r2SCAN+rVV10 predicts that wurtzite GaN co-doped with Mg (12.5% of cation sites) and Mo (4.17% of cation sites) (cell and ions relaxed to zero stress, single Ga40Mg6Mo2N48 SQS cell) (remark: this method missed its lab check) has an optical dielectric constant normal to the c-axis of 5.77 and an ε∞,∥ of 6.07.